- Rb2CdHfS4 [P-6m2], on the lattice of Rb2CdHfSe4: PBE (remark: doubtful: the average over energy may be far from the value at the Fermi level itself, and can even change the other way) mean density of states in a window of roughly ±0.2 eV centred on EF 0.450 states/eV per atom